First-principles data

At the HSE06 hybrid DFT level, C on Si's site near the interface of SiO2 on 4H-SiC(11-20) (2.1 Å into the amorphous SiO2 from interface 2, at a site bonded to 4 O) (remark: one site in one model; involves a charge that breaks a bond of the interface's own) shows a spin-only total magnetic moment of the supercell, charge state -1 of 1 Bohr magnetons, a shortest bond distance from the C atom, to a neighbouring O, charge state -1 of 1.193 Å, an IAO charge of the C atom, charge state -1 of 0.76 e and a largest Hirshfeld atomic magnetic moment, on C, in charge state -1 of 0.53 Bohr magnetons.